Computed values

[GGA-PBEsol] tetragonal Zr2Ge(1 0 1) (I4/mcm), 4.2 Å film: work function Φ = 3.73 eV
[TASK] orthorhombic CsY2F7 (Cmmm), Cl-for-F substitution (ClF) (site 2 of 3), 1 in 21: theoretical largest E_g near the Fermi energy = 9.118 eV, theoretical E_gap (HOMO-LUMO) = 9.118 eV
[r²SCAN] CoPdZn6 (P4/mmm), Pt substituting for Pd, 1 in 4: near-Fermi-level density of states (DOS, window half-width ≈ 0.4 eV) = 0.337 states/eV per atom, spin polarization near the Fermi level = -19.64 %, total magnetic moment per cell = 5.829 μB, largest local spin magnetic moment μ_spin = 1.526 μB
[GGA-PBEsol] tetragonal Ta3Al2 (P4/mbm) (remark: without LO-TO splitting): highest phonon wavenumber at q = 0 (without LO–TO splitting) = 490 cm-1
[PET-OMAD-S (machine-learned potential)] tetragonal NiAlNO(1 0 1) (P4/nmm), 12.5 Å film: surface energy γ = 0.78 J m⁻²
[r²SCAN] Pt3Ni4 (R-3m), (11-20) surface, 5.3 Å film: work function Φ = 4.89 eV
[r²SCAN] tetragonal CoPd3(1 0 0) (I4/mmm), 7.6 Å film: near-Fermi-level density of states (DOS, window half-width ≈ 0.2 eV) = 0.865 states/eV per atom, spin polarization near the Fermi level = -62.94 %, largest local spin magnetic moment μ_spin = 2.341 μB
[HSE] tetragonal Ti5Rh (P4/mmm), vanadium-for-Ti substitution (next to 1 Rh and 12 Ti), 1 in 20: energy of substitution = 0.11 eV
[r²SCAN] Zr2TaFe, (110) surface slab, about 9 Å thick, with Ru for the outermost Fe: work function Φ = 4.06 eV
[GGA-PBEsol] cubic TiTaW2 (F-43m): E_f = -0.04 eV/atom
[r²SCAN] monoclinic Cd2Zn2S3Te (Pm): a = 6.734 Å, cell parameter along the b axis = 4.114 Å, unit-cell parameter c = 7.091 Å
[MACE-MPA-0 (machine-learned potential)] orthorhombic Zr3CoNiSi3 (Amm2), Au-for-Ni substitution (AuNi), 1 in 6: energy of substitution = 1.18 eV
[DFT-LDA] trigonal Zr3S2Se4 (P3m1), Sb-for-Se substitution (SbSe) (site 4 of 4), 1 in 16 (remark: doubtful: it includes the strain energy of another functional's geometry): energy of substitution = 2.25 eV
[HISS] Mg3BN3 (P4/mmm): theoretical largest E_g near the Fermi energy = 1.831 eV, theoretical E_gap (HOMO-LUMO) = 1.831 eV
[GGA-PBEsol] tetragonal PdAu17In9 (I4mm): near-Fermi-level density of states (DOS, window half-width ≈ 0.4 eV) = 0.329 states/eV per atom
[r²SCAN] tetragonal LaIr2GaGe(1 0 0) (P4/nmm), 8.4 Å film: mean distance to the closest neighbouring atom = 2.592 Å, distance between the top and bottom atomic planes of the slab = 6.752 Å, minimum nearest-neighbour distance = 2.427 Å
[PET-OMat-S (machine-learned potential)] tetragonal Co2NiB (I-4): average volume per atom = 9.3 A^3/atom
[optB86b-vdW] tetragonal Sr2Pt3AuAs4 (P-4m2), neutral Sr-on-Au antisite defect (SrAu), 40-atom cell: near-Fermi-level density of states (DOS, window half-width ≈ 0.4 eV) = 0.360 states/eV per atom
[SevenNet-l3i5 (machine-learned potential)] Co4Hf2Si3Ge (Amm2): average volume per atom = 13.7 A^3/atom
[r2SCAN+rVV10] cubic NiSbTe(1 1 0) (P2_13), 8.9 Å film: near-Fermi-level density of states (DOS, window half-width ≈ 0.2 eV) = 0.430 states/eV per atom
[DFT-LDA] SrSc2In3 (P4/mmm): near-Fermi-level density of states (DOS, window half-width ≈ 0.2 eV) = 0.750 states/eV per atom
[PET-MAD-S 1.6 (machine-learned potential)] Ti5Ge3 (P63/mcm), V substituting for Ti (8-fold site), 1 in 20: energy of substitution = 0.33 eV
[MACE-MPA-0 (machine-learned potential)] V3MnRe2Co3Pt3 (P-1): K_0 = 226 GPa
[PET-OMat-S (machine-learned potential)] tetragonal Hf2FePdSb2 (I-42d): C44 = 67.44 GPa, highest Γ-point phonon frequency of the simulation cell = 250.6 cm-1, Poisson's ratio ν_H in the Hill approximation = 0.285, v_L (polycrystal) = 4.621 km/s, aggregate shear-wave velocity V_S = 2.532 km/s, elastic-constant Debye temperature T_D = 309.8 K